Simulation summary

[PBE] ordered Hf0.75Zr0.25O2 (No. 111), uniaxially strained by -0.5% along [001]: average lateral strain = 0.048 %
[PBE+D3(BJ)] W4SSe7 (P3m1), +2.4% uniaxial strain along [1-100]: average lateral strain = -0.386 %
[LDA] TiNiCu (No. 107), uniaxially strained by +2% along [110]: average lateral strain = -0.407 %
[PBE] In2AsSb (P3m1), -1.5% uniaxial strain along [0001]: average lateral strain = 0.330 %
[r2SCAN] Al3As2Sb (No. 119), uniaxially strained by -0.75% along [001]: average lateral strain = 0.243 %
[r2SCAN] HfTiNbN3 (P-3m1), -1.5% uniaxial strain along [0001]: average lateral strain = 0.534 %
[PBEsol] NbSiC2 (No. 156), uniaxially strained by +1% along [11-20]: average lateral strain = -0.251 %
[r2SCAN+D3(BJ)] TaMo3S8 (No. 187), uniaxially strained by +3% along [0001]: average lateral strain = -0.076 %
[PBEsol] ordered In0.5Ga0.5N (No. 156), uniaxially strained by -0.5% along [0001]: average lateral strain = 0.158 %
[PBE+D3(BJ)] Zn2SbBr (P3m1), +3% uniaxial strain along [1-100]: average lateral strain = -0.971 %
[PBE] HfZrN2 (P-6m2), +1% uniaxial strain along [1-100]: average lateral strain = -0.205 %
[PBE] W6PdZn (No. 123), uniaxially strained by -1.6% along [110]: average lateral strain = 0.645 %
[PBE] PdCoO2 delafossite, uniaxially strained by +2.4% along [11-20]: average lateral strain = -0.596 %
[PBE+D3(BJ)] WMo2S6 (No. 156), uniaxially strained by -2% along [11-20]: average lateral strain = 0.421 %
[LDA] ordered AlIn0.5Ga0.5O3 (No. 164), uniaxially strained by +2.25% along [0001]: average lateral strain = -0.537 %
[PBE+D3(BJ)] MoVS4 (No. 187), uniaxially strained by +2% along [1-100]: average lateral strain = -0.351 %